mixed OH- and H-terminated Si(100)-(2×1), one of each on every dimer, OH all on one side of the dimer row, reaction O-H* + GaMe3 → O-GaMe2* + CH4 (first ligand exchange), surface supercell of 1.18 nm² by transition-state theory on ωB97M-V//r2SCAN+rVV10 with a CCSD(T) cluster correction (remark: r2SCAN+rVV10 missed its lab check on barriers) → log10 of the rate constant in s⁻¹ from the adsorbed state at 300 °C 4.3, log10 of the rate constant in s⁻¹ from the adsorbed state at 400 °C 5.6